Formula  Symmetry  Theory  Remark  Energy of mixing from AsSe2 and SbSe2 in the C2/m structure [meV/atom]
SbAs3Se8  Cm, No. 8  DFT (LDA)  doubtful: it includes the strain energy of another functional's geometry  9.865